First-principles data

With the Bethe-Salpeter equation (on r2SCAN's bands), we obtain for HfTi3O8 [P-4m2] (gap: G0W0) a BSE binding energy of the lowest singlet exciton of 0.294 eV, a first bright exciton energy above S1 of 131 meV, an energy difference ΔE between the first non-dark singlet state and the lowest singlet state of 0.000 meV, a total oscillator strength density of the lowest-lying bright exciton of 1.27 per nm³, an oscillator strength of the first bright exciton along its strongest polarization direction of 1.9 per nm³ and an exciton singlet–triplet splitting of 12.5 meV. With the Bethe-Salpeter equation (on r2SCAN's bands), we obtain for C10H17 [P-1] a BSE binding energy of the lowest singlet exciton of 0.901 eV, a first bright exciton energy above S1 of 0.000 meV, an energy difference ΔE between the first non-dark singlet state and the lowest singlet state of 0.000 meV, a total oscillator strength density of the lowest-lying bright exciton of 3.75 per nm³, an oscillator strength of the first bright exciton along its strongest polarization direction of 11.3 per nm³ and an exciton singlet–triplet splitting of 2022.8 meV.